LDA gives As substituting for N (next to 4 Al) in ScAl3N4 (Amm2) (1 in 32) a calculated width of the largest electronic gap close to EF of 1.990 eV and a calculated electronic gap between occupied and empty levels of 1.990 eV.
r²SCAN predicts that Mo substituting for Re in Li5ReN4 (Pmmn) (1 in 4) has a calculated width of the largest electronic gap close to EF of 2.865 eV and a calculated electronic gap between occupied and empty levels of 0.328 eV.